Computed values

crystal	symmetry	theory	work function [eV]
Ti2Cr2AlC3 (10-10)	P6_3/mmc	DFT-r2SCAN	4.2
V6InSb (210)	Pm-3	DFT-r2SCAN	4.2